Calculated properties

tetragonal niobium rhenium oxide (NbReO6) in P4 | HSE06 | calculated bandgap energy 2.1 eV
tetragonal In2BaSiSe6 in I422 | HSE06 | calculated bandgap energy 2.8 eV
LiI·H2O in Amm2 | r²SCAN | calculated bandgap energy 4.2 eV
orthorhombic Np3Ge5Si2 in Cmmm | r²SCAN | calculated bandgap energy 0.0 eV
trigonal ZnPbTeO6 in P312 | HSE06 | calculated bandgap energy 0.8 eV
monoclinic Al2SeS in P2/m | HSE06 | calculated bandgap energy 1.9 eV
tetragonal intermetallic IrCu8 in I4/mmm | r²SCAN | calculated bandgap energy 0.0 eV
orthorhombic barium scandium telluride (BaSc2Te4) in Pnma | HSE06 | calculated bandgap energy 1.0 eV
cubic cesium strontium bromide in Pm-3m | HSE06 | calculated bandgap energy 5.4 eV
tetragonal cadmium thiogallate in I-4 | HSE06+D3 | calculated bandgap energy 3.4 eV [expt.: band gap 3.44 eV (298 K, direct; nature of gap disputed, absorption)]
In3TaSe4 in I-43m | HSE06 | calculated bandgap energy 2.2 eV
orthorhombic sodium magnesium hydride in Pnma | HSE06 | calculated bandgap energy 4.5 eV